Computed values

| formula | case | method | remark | lower limit of log10 of the uptake rate on TiN(100) over that on Si3N4 (150 °C) | lower limit of log10 of the uptake rate on TiN(100) over that on Si3N4 (250 °C) | lower limit of log10 of the uptake rate on TiN(100) over that on Si3N4 (350 °C) | upper limit of log10 of the uptake rate on TiN(100) over that on Si3N4 (150 °C) | upper limit of log10 of the uptake rate on TiN(100) over that on Si3N4 (250 °C) | upper limit of log10 of the uptake rate on TiN(100) over that on Si3N4 (350 °C) |
|---|---|---|---|---|---|---|---|---|---|
| TiN(100) (bare) vs. a-Si3N4 (NH2: 4.3 nm⁻², NH: 4.3 nm⁻²) | initial uptake of TiCl4 after the inhibitor acetic acid (100 Pa; a full layer wherever it stays), P_prec = 10 Pa | transition-state theory on rev-vdW-DF2//r2SCAN+rVV10 (no better than guessing on published processes) | this method missed its lab check on sticking probabilities; first steps on ideal surfaces, not a film's selectivity; one patch of a glass that a learned potential made; the limits are for a further step that takes 1 s or no time; the slab has a lower form; this approach missed its lab check on selectivity; uptake on TiN(100) is rough | -7.9 | -9.0 | -9.7 | 3.1 | 2.4 | 1.9 |